Q: What does r2SCAN+rVV10 give for dichlorobis(cyclopentadienyl)hafnium adsorbed on a full inhibitor layer of (dimethylamino)trimethylsilane (bound by SiMe3(NMe2) → SiC5H14N* + ½ H2; 1.9 per nm²), less one molecule per cell, on bare Ru(0001) (1.57 nm² cell)?
A: The minimum interatomic distance between Cl of the adsorbed molecule and Ru of the substrate surface is 2.51 angstrom, the minimum interatomic distance between Hf of the adsorbed molecule and Ru of the substrate surface is 2.83 angstrom, the h(Hf) of the precursor above the uppermost heavy atom of the unperturbed layer is -1.8 angstrom and the net molecular charge in the adsorbed state (Bader partitioning) is -0.32 e.